Formula & Space group & System & Theory & Remark & Result \\
\hline
diamond cubic Si & Fd-3m & B on Si's site next to Zn on Si's site, in its lowest form at each charge & HSE & - & relaxation volume in charge state -1 with the Fermi level at the valence band maximum -7.6 Å3; V$_{rel}$ (q = -1, E$_F$ = CBM) -4.8 Å3; dΔE_f/dε for (001) in-plane biaxial strain (positive in tension), q = -1, ε$_F$ = 0 at the VBM 59 meV/%; dE_f/dε for uniaxial stress ∥ [110] (ε > 0 in tension, q = -1, E$_F$ = E$_{VBM}$, min. over orientations) 10 meV/%; max. dE_f/dε over orientations (uniaxial stress ∥ [110], tensile ε > 0, q = -1, E$_F$ = E$_{VBM}$) 45 meV/% \\
4H-carborundum & P6$_3$mc & interstitial Ta (Ta$_\text{i}$), in the lowest form on its migration path & GGA-PBEsol & a rival form or path lies close; not checked against measurements & Ω$_{rel}$ at q = 0 18.3 Å3 \\